Calculations on N3 P1 Sc4 (space group Pm-3m, no. 221) with PET-OMat-S (machine-learned potential) (remark: doubtful: the cell and its end members may not have kept one structure) yield an alloy formation enthalpy from the Fm-3m parent compounds ScN and ScP of 345.6 meV/atom.